Simulation summary

| Compound | Case | Functional | κ_L along the highest-κ_L direction (BTE, HSE06, 100 K) [W m-1 K-1] | Isotropic average of κ_l at 100 K in the absence of isotopic disorder (HSE06 Boltzmann transport calculation) [W m-1 K-1] | Relative weight of the four-phonon channel in the scattering of phonons that carry heat, from HSE06-based Boltzmann transport at 100 K [%] | Phonon mean free path at 50% cumulative lattice thermal conductivity at 100 K (BTE, HSE06) [nm] | κ_lat (a axis, 100 K, HSE06 BTE) [W m-1 K-1] | bb component of the lattice thermal conductivity tensor at 100 K (BTE with HSE06 force constants) [W m-1 K-1] |
|---|---|---|---|---|---|---|---|---|
| chalcopyrite magnesium germanium arsenide | temperature: 100 | HSE06 | 69.54 | 69.66 | 2.2 | 942.0 | 60.98 | 60.98 |